DFT results

With r2SCAN, we obtain for a Ga atom (neighbours O at 1.91, 1.92, 2.04 and 2.08 Å; nearest metal In at 2.99 Å; 2.21 Å from the defect) with the most spin in its sphere at an O vacancy (charge +1; the missing O was bonded to 1 In and 2 Ga; nearest metals Ga at 2.2 Å, In at 2.3 Å, Ga at 2.9 Å, In at 2.9 Å and Zn at 3.6 Å) in amorphous InGaZnO4 (remark: a learned potential made the glass; this form is never the stable one in HSE06) a s-like net spin within the atom's PAW radius of 0.064 electrons, an α minus β p-electron population in the atom's PAW sphere of 0.065 electrons and a d spin density integrated over the atom's PAW sphere of 0.012 electrons.